compound  symmetry  system  functional  remark  result
Sc₄Ir₂In  R3̄m, rhombohedral  Vac_Sc⁰ center (10-fold site), relative to the pure elements, supercell of 49 atoms  SG4  doubtful: it includes the strain energy of another functional's geometry  formation energy 2.18 eV
VGeO₄  I4₁md, tetragonal  -  CHGNet 0.3.0 (machine-learned potential)  -  elastic constant C44 86.32 GPa; Poisson's ratio ν_H in the Hill approximation 0.319; longitudinal wave speed c_L in a polycrystal 7.394 km/s; transverse elastic wave velocity in the polycrystal 3.814 km/s; θ_D from the mean sound velocity 588.9 K
NbCoGe (001)  Pnma, orthorhombic  t_film = 7.1 Å  DFT-r2SCAN  -  WF 4.08 eV
HgAlGa₃Sb₄Te  Pm, monoclinic  -  DFT-HSE06  -  calculated band-gap energy 0.73 eV
ScHfRuCo  P4mm, tetragonal  -  MACE-MPA-0 (machine-learned potential)  -  cell volume per atom 16.3 Å³ per atom
V₂FePt₃ (010)  Cmmm, orthorhombic  t_film = 11.3 Å  DFT-r2SCAN  not the ground state; doubtful: the run may have ended in a false, metastable or unconverged electronic or spin state  net magnetic moment μ 0.82 μB per atom
stannite-type Cu₂ZnGeTe₄  -  Mg_Zn center, substitution level 1/4  DFT-HSE06  doubtful: it includes the strain energy of another functional's geometry  substitutional energy -0.79 eV
In₂Ga₄Te₅Se  Cm, monoclinic  isolated sheet, 1-layer-thick film  HISS  -  calculated minimum vertical band gap 2.382 eV; harmonic average of the effective mass of holes over crystal directions 0.352 m_0
MgCdZn₂Te₄  I4̄, tetragonal  Vac_Cd⁰ center, relative to the pure elements, supercell of 40 atoms  PET-MAD-S 1.6+D3(BJ) (machine-learned potential)  -  formation energy 2.40 eV
YbNi₄Au  F4̄3m, cubic  -  AM05  4f moments left out  density of states N(E) averaged over approximately E_F ± 0.4 eV 1.316 states/eV per atom; maximum site-projected spin moment 0.000 Bohr magnetons
Nb₂CuAl₃  P6₃/mmc, hexagonal  -  DFT-r2SCAN  -  cell volume per atom 15.1 Å³ per atom
RhAl₄Ge  I4₁/amd, tetragonal  -  MACE-MPA-0 (machine-learned potential)  -  formation enthalpy -0.41 eV atom⁻¹
SrMgAu₂Ge₂ (112̄0)  P3̄m1, trigonal  t_film = 8.9 Å  TM  -  calculated band-gap energy 0.00 eV
In₃Ga₂AlSb₆  P2, monoclinic  -  DFT-HSE06  -  calculated maximum bandgap in the neighbourhood of the Fermi energy 0.601 eV; calculated E_LUMO − E_HOMO 0.601 eV
Mo₈Cr  I4/mmm, tetragonal  -  MS1  doubtful: it includes the strain energy of another functional's geometry  formation enthalpy 0.05 eV atom⁻¹
Fe₂Pd₈Ag  C2/m, monoclinic  -  MACE-MPA-0 (machine-learned potential)  -  cell volume per atom 15.2 Å³ per atom